product complex of the gas-phase ligand exchange Nb((CH3)3CN)(N(CH3)2)3 + SiH2Cl2 → Nb((CH3)3CN)(N(CH3)2)2Cl + SiH2ClN(CH3)2, singlet spin state; ωB97X-D3(BJ); Nb-N distance (bond that the reaction breaks) 2.33 Å; Nb-N Mayer bond order (bond that the reaction breaks) 0.39; Si-Cl distance (bond that the reaction breaks) 4.79 Å; Si-Cl Mayer bond order (bond that the reaction breaks) 0.00; Nb-Cl distance (bond that the reaction forms) 2.39 Å; Nb-Cl Mayer bond order (bond that the reaction forms) 0.94
hydrogenated amorphous silicon nitride (SiN:H) with 20% H (modelled as Si44N62H26), reaction Si-H + HF → Si-F + H2 of one molecule with one Si-H bond, at one 1.49 Å bond picked as typical, with the attacked Si bonded to 1 H and 3 N, and the leaving H to 1 Si, with the molecule beside it, before it reacts; r2SCAN+rVV10 (remark: the glass is a bond-switching model); Bader charge of the attacked Si 2.99 e; Bader charge of the leaving H -0.69 e; Bader charge of the molecule's F -0.79 e; Bader charge of the transferred H 0.70 e
amorphous Ta2O5 with 4.7×10¹⁴ OH/cm², reaction O-H* + Hf(NMe2)4 → O-Hf(NMe2)3* + HNMe2 (Hf(NMe2)4 = tetrakis(dimethylamido)hafnium) at a full inhibitor layer of bis(dimethylamino)dimethylsilane (bound by SiMe2(NMe2)2 + H* → SiC4H12N* + C2H7N; 3.1 per nm²), less one molecule per cell,, 1.27 nm² supercell; HSE06-D3(BJ)//r2SCAN+rVV10 (remark: not checked against measurements; one patch of a glass that a learned potential made; the slab has a lower form); reaction energy (from the separated reactants to the adsorbed products) -1.51 eV; reaction energy (from the separated reactants to the separated products) -1.34 eV
Si0.75Ge0.25(001)/SiO2 interface with Si0.75Ge0.25 pseudomorphically strained to Si, Si dangling bond (backed by two Si and one Ge, a model of the Pb1 centre) near the interface, 1.0 Å from interface 1 on the Si0.75Ge0.25 side; r²SCAN (remark: one site in one model; shallow levels aren't counted); stable charge with the Fermi level at the VBM of Si0.75Ge0.25 0.00 e; stable charge with the Fermi level at the CBM of Si0.75Ge0.25 -1 e
diamond-cubic germanium, interstitial molybdenum atom (Mo_i); r²SCAN (remark: this charge state isn't settled); distance from the Mo atom to its nearest neighbour, Ge (charge 0) 2.46 Å
hydrogen adatom on nickel (111); transition-state theory on r2SCAN+rVV10 with RPBE's prefactor (remark: this method missed its lab check on barriers); rate per path of hopping in the easiest direction (25 °C) 4.2e+10 s⁻¹; rate per path of hopping in the easiest direction (100 °C) 1.4e+11 s⁻¹; rate per path of hopping in the easiest direction (250 °C) 5.4e+11 s⁻¹
dissociation of adsorbed Si2H6 into adsorbed SiH3SiH2 and H on O-precovered Ru(0001) (5.9 O atoms per nm²), surface cell area 1.02 nm²; harmonic transition-state theory on rev-vdW-DF2 (remark: this method missed its lab check on clean surfaces' barriers; an adsorbate has partly split); log10 of the backward rate constant in s⁻¹ (300 °C, per site at unit coverages) 12.7
a-In–Ga–Zn–O with cation ratio In:Ga:Zn = 1:1:2, O atom (bonded to 1 In and 2 Ga; 2.79 Å from the defect) at an O vacancy holding one H (charge +1; as H on metal; the missing O was bonded to 1 Ga and 2 Zn; nearest metals Ga at 1.8 Å, Zn at 2.0 Å, Zn at 2.5 Å, Zn at 3.5 Å and Zn at 3.7 Å); r²SCAN (remark: such values missed their lab check; a learned potential made the glass); quadrupole coupling C_Q of ¹⁷O 5.95 MHz; field-gradient asymmetry η 0.65
freestanding (011)-oriented ZrO2 thin film 8 cation layers thick, cut from the ferroelectric orthorhombic Pca2_1 phase, polar direction c, strained -3% along both in-plane directions, compensating ions added per 36 Å² cell: 1 OH⁻ on the positive side, 1 H⁺ on the negative side; PBEsol on r2SCAN+rVV10 geometries (remark: not checked against measurements; it may have no barrier to the lower form; rough, as the bare film leaves this phase; only metastable); energy change from the bare film (per pair of charges put on the faces, taking up H2O, negative if favorable) -0.385 eV
amorphous InGaZnO4 quenched at 270 K/ps, O atom (bonded to 3 Ga at 1.87 to 1.89 Å), defect-free, melt-quenched sample 5; r2SCAN with semicore states (remark: such values missed their lab check; a learned potential made the glass); quadrupole coupling C_Q of ¹⁷O 5.05 MHz
gas-phase dissociative ionization e⁻ + Ti(NEt2) → Ti + NEt2⁺ (rearranged) + 2 e⁻; B2GP-PLYP-D3(BJ)//ωB97X-D3(BJ) (remark: not checked against measurements; a ground state's spin is unsure; an electronic state is unsure); thermochemical threshold energy at 0 K 7.79 eV
gaseous CF2BrI⁺, doublet, cation of: bromodifluoroiodomethane; ωB97X-D3(BJ); Hirshfeld spin population on the Br atom 0.32; Hirshfeld spin population on the I atom 0.67
gaseous GeCl2(NMe3), name: dichloro(trimethylamine)germanium; binary-encounter-Bethe (BEB) theory on Hartree-Fock orbitals with an ωB97M-V threshold (remark: not checked against measurements); total electron-impact ionization cross section at 10 eV 0.270 Å²; total electron-impact ionization cross section at 12 eV 0.877 Å²; total electron-impact ionization cross section at 15 eV 2.99 Å²; total electron-impact ionization cross section at 20 eV 7.33 Å²; total electron-impact ionization cross section at 30 eV 13.7 Å²; total electron-impact ionization cross section at 50 eV 18.8 Å²
the reaction MoO2F2* + Si(CH3)3* → MoO2F* + SiF(CH3)3* on Mo(110); harmonic transition-state theory on optB88-vdW//rev-vdW-DF2 (remark: the same calculation in rev-vdW-DF2 missed its lab check on barriers; only an estimate, as no saddle converged; further bonds break past the saddle); log10 of the backward rate constant in s⁻¹ (300 °C, per site at unit coverages) -0.2
Si(100)-(2×1) with each dimer carrying NH2 on one atom and H on the other, NH2 always on the same side of the row, reaction N-H* + SiH2Cl2 → N-SiH2Cl* + HCl (first ligand exchange), 1.18 nm² surface cell; rev-vdW-DF2//r2SCAN+rVV10 (remark: r2SCAN+rVV10 missed its lab check on barriers; a barrierless path may exist; a lower path may exist; the saddle covers only part of the step); activation barrier (from an intermediate) 0.22 eV; transition-state energy (relative to the separated reactants) -0.19 eV; overall barrier (largest rise from any state to a later one, desorption included) 0.51 eV
dipolar dissociation (DD) channel e⁻ + HCHO → O⁻ + [CH2]⁺ + e⁻ (gas phase); CCSD(T)//ωB97X-D3(BJ) (remark: not checked against measurements); thermochemical threshold energy at 0 K 16.56 eV
amorphous In-Ga-Zn oxide (In:Ga:Zn = 3:1:1), O atom (neighbours Zn at 1.95 Å (which has 4 O), Zn at 1.96 Å (4 O), Zn at 2.05 Å (4 O), In at 2.23 Å (6 O); 2.9 Å from the defect) at an O vacancy (charge +2; the missing O was bonded to 2 In and 2 Zn; nearest metals In at 2.0 Å, Zn at 2.3 Å, Zn at 2.3 Å, In at 3.0 Å and Zn at 3.4 Å), 1 eV broadening, energy scale calibrated to ZnO's measured peak; LAK with a full core hole on r2SCAN geometries (remark: such values missed their lab check; a learned potential made the glass; includes a lasting rearrangement of the glass); onset of the O K-edge absorption (where the cross-section reaches 0.25 Mb) 531.96 eV; centroid of the O K-edge absorption (over 528 to 548 eV) 538.47 eV; peak energy of the O K-edge absorption (1st of 4 peaks) 534.5 eV; peak energy of the O K-edge absorption (2nd of 4 peaks) 538.1 eV; peak energy of the O K-edge absorption (3rd of 4 peaks) 541.5 eV; peak energy of the O K-edge absorption (4th of 4 peaks) 544.3 eV
polar orthorhombic (Pca21) ZrO2 with Te on 6.25% of the cation sites, stress-free, one quasi-random Zr30Te2O64 cell; DFT-LDA (remark: not checked against measurements); lattice constant a 5.235 Å; lattice constant b 5.032 Å; lattice constant c 5.041 Å
MgO (Fm-3m), Pb on Mg's site; G0W0@r2SCAN + r2SCAN relaxation energies (remark: spin-orbit coupling matters here, and is left out; the host's gap may be too narrow; not converged with the cell's size; not checked against measurements); transition level above valence band (+1/0) 3.73 eV
freestanding (001)-oriented monoclinic Hf0.5Zr0.5O2 (P21/c) thin film with a thickness of 6 cation layers, alternating Hf and Zr planes, bare surfaces; one-shot HSE06 on r2SCAN+rVV10 orbitals and geometries (remark: this method missed its lab check; the k-mesh can miss a band edge); ionisation energy (from the bulk band edge, face with the higher vacuum level) 8.46 eV; ionisation energy (from the bulk band edge, face with the lower vacuum level) 8.36 eV
bond scission in CHC* to give CH* and a carbon adatom on the Si-terminated IrSi(011) facet (axes ordered b < a < c); RPBE//rev-vdW-DF2 (remark: not checked against measurements); reaction energy (each species adsorbed separately) 1.55 eV
baddeleyite-type hafnium(IV) oxide, interstitial ruthenium atom (Ru_i), charge -1, spin 1/2, about C1 symmetry, nucleus: O with 1 Ru at 2.11 Å and 4 Hf at 2.13 to 2.35 Å, 2.11 Å from the atom with the most spin; PBEsol on HSE06 geometries (remark: this charge is never the stable one); isotropic ¹⁷O hyperfine coupling a -9.71 MHz; axial ¹⁷O hyperfine coupling b (A∥ = a + 2b) -1.05 MHz; quadrupole coupling eQVzz/h of ¹⁷O -2.66 MHz; net spin on the atom (in its Voronoi cell) 0.005 electrons
Σ19 (331)[1-10] STGB in fcc Ir; RPBE (remark: not checked against measurements); work of separation 3.64 J/m²
methylated a-SiO2 (SiOCH model) with 2.8 Si-CH3 and 1.4 OH per nm², reaction tBuCOOH → O2CtBu* + H* (by O-H scission, opening one of the surface's Si-O bonds; tBuCOOH = pivalic acid), 1.45 nm² supercell; r2SCAN+rVV10 (remark: this method missed its lab check on barriers; one patch of a glass that a learned potential made; the slab may have a lower form); activation barrier (from the adsorbed state) 1.15 eV; transition-state energy (relative to the separated reactants) 0.25 eV